Simulation summary

| compound | space group | system | functional | remark | result |
|---|---|---|---|---|---|
| one Sc atom on free-standing monolayer 1H-WSe2 with two Se vacancies, one in each face and as close as they can be | - | - | HSE06+rVV10 on r2SCAN+rVV10 geometries | the same calculation in r2SCAN+rVV10 missed its lab check | E_bind at the most favourable binding site, free-atom reference, positive when bound 4.15 eV; energy at the penetration transition state, referenced to the free atom -1.72 eV; energy at the most stable site relative to an adatom on the pristine sheet -2.96 eV; transition-state energy of through-layer migration, adatom on the pristine layer as reference -0.54 eV |
| reaction MoCp(CO)2(NO)* + O* → Mo(cyclo[CCHCHCHCH])(CO)2(NO)* + OH* on Mo(110) | - | - | harmonic transition-state theory on RPBE//rev-vdW-DF2 | a much lower path may exist; further bonds break past the saddle | common logarithm of the rate constant of the forward reaction in s⁻¹ per site, at 200 °C and unit coverages -13.8; common logarithm of the rate constant of the forward reaction in s⁻¹ per site, at 300 °C and unit coverages -9.0; common logarithm of the rate constant of the forward reaction in s⁻¹ per site, at 400 °C and unit coverages -5.7 |
| Cl-covered Ag(111) (3.5 Cl atoms per nm² on the terrace) | - | etch step *AgCl + *Cl → AgCl2(g) (the Ag is an adatom, and takes Cl from the terrace), 1.15 nm^2 surface supercell | RPBE//r2SCAN+rVV10 | not checked against measurements | activation energy Ea -0.01 eV |
| a-Si3N4 surface at coverages of 4.3 nm⁻² for NH2 and 4.3 nm⁻² for NH | - | etch step (*N)2(*NH)Si(NH2) + H2O(g) → (*N)2(*NH)Si(OH) + NH3(g) (H2O replacing NH2), scission of the 1.71 Å bond at the Si with starting Si-N bonds of 1.71, 1.71, 1.81 and 1.85 Å, in-plane cell area 1.16 nm² | r2SCAN+rVV10 | not checked against measurements; a better way to the gas may need less; its edge-sharing tetrahedra may be unusually reactive; one patch of a glass that a learned potential made; one site of one small amorphous model; other bonds change too; the surface is metastable, as it has a lower form | E_des of the gaseous product 0.55 eV |
| amorphous SiO2 surface with an OH density of 4.1 nm⁻² | - | reaction [C4H12NSi]* + Ru(acac)2(CO)2 → [C4H12NSi]Ru(acac)2(CO)* + CO (Ru(acac)2(CO)2 = bis(acetylacetonato)dicarbonylruthenium) at a full inhibitor layer of bis(dimethylamino)dimethylsilane (bound by SiMe2(NMe2)2 + H* → SiC4H12N* + C2H7N; 2.1 per nm²), 1.45 nm² surface unit cell, gas-phase pressure of 10 Pa | transition-state theory on HSE06-D3(BJ)//r2SCAN+rVV10 | not checked against measurements; one patch of a glass that a learned potential made; the slab has a lower form; with estimated vibrations | Arrhenius activation energy Ea with the adsorbed state as initial state, T = 250 °C 2.23 eV; lg(k/s⁻¹) for the reaction starting from the adsorbed state, 250 °C -10.5; log10 of the back-reaction rate constant in s⁻¹ at 250 °C 0.4; log10 of the reaction probability at 250 °C -22.1 |
| amorphous mixed oxide of indium, gallium and zinc in the atomic proportions 2:1:3 | - | O atom (of a hydroxyl; neighbours Zn at 2.23 Å (which has 4 O), Zn at 2.28 Å (5 O), In at 2.35 Å (6 O), In at 2.44 Å (6 O); H at 0.974 Å; 0.97 Å from the defect) at interstitial H (charge -1; as a hydroxyl; nearest metals Zn at 2.5 Å, Zn at 2.6 Å, In at 2.7 Å, In at 2.9 Å and Zn at 2.9 Å) | HSE06 on r2SCAN geometries | such values missed their lab check; a learned potential made the glass; it may ionize in a larger cell; metals trap two of the electrons, and in HSE06 such forms are almost never as stable as charge +1 | ¹⁷O quadrupolar coupling constant C_Q -6.64 MHz; asymmetry parameter of the nuclear quadrupole interaction 0.22 |
| acid hydrolysis of the Si–Cl bond in SiH2(SiH3)–Cl (a cluster model of halogen-etched silicon) by H3O⁺ in aqueous solution | - | with 3 extra explicit water molecules and 1 M etchant, via an associative route | ωB97M-V/SMD//B3LYP-D4 | this method missed its lab check; probably too high, as the hydronium must stay beside the bond | free energy of the pre-reaction complex with respect to the isolated reactants at 25 °C 35.5 kJ/mol; ΔGIM relative to the sum of the isolated reactants (adduct intermediate, T = 25 °C) 50.8 kJ/mol; Gibbs free energy of TS2 (Si–Cl bond cleavage with H transfer) relative to the separated reactants at 25 °C 66.4 kJ/mol; Gibbs free energy of the product complex relative to the separated reactants at 25 °C 58.7 kJ/mol |
| wurtzite GaN | P63mc | vacancy of N, charge +1, atom: Ga with 3 N at 1.93 to 1.94 Å, 1.9 Å from the defect | r2SCAN ΔSCF | such values missed their lab check, which had only other elements | Ga 2p core-electron binding energy shift (ΔCEBE) relative to the pristine lattice 0.62 eV; initial-state Ga 2p binding-energy shift with respect to the pristine crystal 0.98 eV; screening contribution to the Ga 2p binding-energy shift with respect to the pristine crystal -0.36 eV |